Calculated properties

3R-TaSe2 (starting from R3m structure 1) was studied in r2SCAN+rVV10 (remark: doubtful: it includes the strain energy of another functional's geometry), where its E − E_2H equals -0.81 meV atom⁻¹.